1. BaBe(CN2)2 (space group Pnma, No. 62): r2SCAN+rVV10 energy above competing phases 19 meV/atom
2. V13O16 (space group I-43m, No. 217): r2SCAN energy above competing phases 6 meV/atom, states at Fermi level 0.27 per eV per atom